- TaRuIrAl (Pmmm): LDA density of electronic states g(E) within roughly 0.2 eV on either side of the Fermi level 0.477 states/eV per atom, ⟨v_F⟩ 4.963 10⁵ m/s
- LuO3 (Cmcm), +2% biaxial strain in the (001) plane: TM density of electronic states g(E) within roughly 0.2 eV on either side of the Fermi level 1.087 states/eV per atom
- RuIn2 (Fddd): MS1 density of electronic states g(E) within roughly 0.2 eV on either side of the Fermi level 0.121 states/eV per atom
- MgGe5 (P-62m): HSE06 density of electronic states g(E) within roughly 0.2 eV on either side of the Fermi level 0.407 states/eV per atom
- NbCr7 (I4/mmm): HSE03 density of electronic states g(E) within roughly 0.2 eV on either side of the Fermi level 0.478 states/eV per atom
- IrGaGe (F-43m): SCAN density of electronic states g(E) within roughly 0.2 eV on either side of the Fermi level 0.536 states/eV per atom, ⟨v_F⟩ 7.536 10⁵ m/s
- Ag5AuIn2 (I4/mmm): optB88-vdW density of electronic states g(E) within roughly 0.2 eV on either side of the Fermi level 0.324 states/eV per atom
- Ti3InN (Pmmm), on the lattice of Zr3InN: WC density of electronic states g(E) within roughly 0.2 eV on either side of the Fermi level 0.882 states/eV per atom
- BaCu2P4 (I4/mmm): PBEsol density of electronic states g(E) within roughly 0.2 eV on either side of the Fermi level 0.339 states/eV per atom, Voigt–Reuss–Hill shear modulus 28.75 GPa, isotropic Young's modulus in the Voigt–Reuss–Hill (VRH) scheme 77.86 GPa, elastic constant C11 145.8 GPa, elastic constant C12 58.95 GPa, elastic constant C13 67.79 GPa
- LaFe2C2 (I4/mmm), +4.5% biaxial strain in the (001) plane: r2SCAN density of electronic states g(E) within roughly 0.2 eV on either side of the Fermi level 0.509 states/eV per atom, strain energy 41.41 meV per atom, average in-plane stress (tensile positive) 12.71 GPa
- SrCaBr2 (R-3m): rSCAN density of electronic states g(E) within roughly 0.2 eV on either side of the Fermi level 0.562 states/eV per atom, ⟨v_F⟩ 3.186 10⁵ m/s
- LuZr3N4 (Cmmm): PBEsol density of electronic states g(E) within roughly 0.2 eV on either side of the Fermi level 0.268 states/eV per atom, Voigt–Reuss–Hill shear modulus 166.3 GPa, isotropic Young's modulus in the Voigt–Reuss–Hill (VRH) scheme 408.4 GPa, Poisson's ratio ν_H in the Hill approximation 0.228, longitudinal wave speed c_L in a polycrystal 7.356 km s⁻¹, speed of sound (shear waves, polycrystal) 4.367 km s⁻¹